Simulation summary

[ωB97M-V//ωB97X-D3(BJ)] gaseous Ru(EtCp)(CO), name: carbonyl(ethylcyclopentadienyl)ruthenium: ground-state spin multiplicity = 2
[ωB97M-V//ωB97X-D3(BJ)] gaseous NFCl⁺, cation of: chlorofluoronitrogen: ground-state spin multiplicity = 1
[ωB97M-V//ωB97X-D3(BJ)] gaseous SiH(OMe), name: hydrido(methoxo)silicon: ground-state spin multiplicity = 1
[ωB97M-V//ωB97X-D3(BJ)] gaseous GeH(SiH3), name: hydrido(silyl)germanium: ground-state spin multiplicity = 1
[ωB97M-V//ωB97X-D3(BJ)] gaseous RuCl3Br, name: bromotrichlororuthenium (remark: a ground state's spin is unsure): ground-state spin multiplicity = 1
[ωB97M-V//ωB97X-D3(BJ)] gaseous HfCpF⁻, anion of: (cyclopentadienyl)fluorohafnium: ground-state spin multiplicity = 2
[ωB97M-V//ωB97X-D3(BJ)] gaseous Mo(EtCp)2⁺, cation of: bis(ethylcyclopentadienyl)molybdenum: ground-state spin multiplicity = 4
[ωB97M-V//PBE0-D3(BJ)] gaseous In(Me-amd), Me-amd: N,N'-dimethylacetamidinato: ground-state spin multiplicity = 1
[ωB97M-V//ωB97X-D3(BJ)] gaseous SiCl2(SMe)⁺, cation of: dichloro(methanethiolato)silicon: ground-state spin multiplicity = 1
[ωB97M-V//ωB97X-D3(BJ)] gaseous Y(MeCp)2⁻, anion of: bis(methylcyclopentadienyl)yttrium (remark: spin-contaminated): ground-state spin multiplicity = 1
[ωB97M-V//ωB97X-D3(BJ)] gaseous Mo(NtBu)2⁺, cation of: bis(tert-butylimido)molybdenum: ground-state spin multiplicity = 2
[ωB97M-V//ωB97X-D3(BJ)] gaseous TiO(OH)⁻, anion of: hydroxooxotitanium (remark: a ground state's spin is unsure): ground-state spin multiplicity = 3
[ωB97M-V//ωB97X-D3(BJ)] gaseous W(PH3)⁺, cation of: (phosphine)tungsten: ground-state spin multiplicity = 6
[ωB97M-V//PBE0-D3(BJ)] gaseous ZrH2 (remark: a ground state's spin is unsure): ground-state spin multiplicity = 3
[ωB97M-V//PBE0-D3(BJ)] gaseous Ru(C4H6)(CO)3, C4H6: butadiene: ground-state spin multiplicity = 1
[ωB97M-V//ωB97X-D3(BJ)] gaseous Zr(MeCp)2Me⁻, anion of: methylbis(methylcyclopentadienyl)zirconium (remark: a ground state's spin is unsure): ground-state spin multiplicity = 1
[ωB97M-V//PBE0-D3(BJ)] gaseous PtBr2 (remark: spin-orbit coupling is treated only roughly): ground-state spin multiplicity = 3
[ωB97M-V//ωB97X-D3(BJ)] gaseous IrCl(NH2), name: amidochloroiridium (remark: a ground state's spin is unsure): ground-state spin multiplicity = 2
[ωB97M-V//PBE0-D3(BJ)] gaseous Cr(PF3)6: ground-state spin multiplicity = 1
[ωB97M-V//ωB97X-D3(BJ)] gaseous MoCp(CO)2(NO)⁺, cation of: dicarbonyl(cyclopentadienyl)(nitrosyl)molybdenum: ground-state spin multiplicity = 2
[ωB97M-V//ωB97X-D3(BJ)] gaseous FeH(CO)4⁺, cation of: tetracarbonylhydridoiron: ground-state spin multiplicity = 1
[ωB97M-V//ωB97X-D3(BJ)] gaseous VH3⁺, rearranged, cation of: vanadium trihydride: ground-state spin multiplicity = 4
[ωB97M-V//ωB97X-D3(BJ)] gaseous HfMe(NMe2)2⁻, anion of: bis(dimethylamido)(methyl)hafnium: ground-state spin multiplicity = 1
[ωB97M-V//ωB97X-D3(BJ)] gaseous FeCp(NH2)⁺, cation of: amido(cyclopentadienyl)iron (remark: a structure keeps a stray imaginary mode): ground-state spin multiplicity = 4
[ωB97M-V//ωB97X-D3(BJ)] gaseous Si(CF3), name: (trifluoromethyl)silicon: ground-state spin multiplicity = 2
[ωB97M-V//ωB97X-D3(BJ)] gaseous Ir(cyclo[CH2CHCHCHCHCH])(MeCp): ground-state spin multiplicity = 2
[ωB97M-V//ωB97X-D3(BJ)] gaseous Co(MeCp)2, name: bis(methylcyclopentadienyl)cobalt: ground-state spin multiplicity = 2
[ωB97M-V//ωB97X-D3(BJ)] gaseous Rh(allyl)2⁺, cation of: bis(allyl)rhodium: ground-state spin multiplicity = 1
[ωB97M-V//ωB97X-D3(BJ)] gaseous Mo(CNMe)⁻, anion of: (methyl isocyanide)molybdenum (remark: spin-contaminated): ground-state spin multiplicity = 4
[ωB97M-V//ωB97X-D3(BJ)] gaseous VBr, name: vanadium monobromide: ground-state spin multiplicity = 5
[ωB97M-V//ωB97X-D3(BJ)] gaseous IrCp(N2), name: (cyclopentadienyl)(dinitrogen)iridium: ground-state spin multiplicity = 3
[ωB97M-V//ωB97X-D3(BJ)] gaseous CoCp(CO)(PH3)⁺, cation of: carbonyl(cyclopentadienyl)(phosphine)cobalt: ground-state spin multiplicity = 2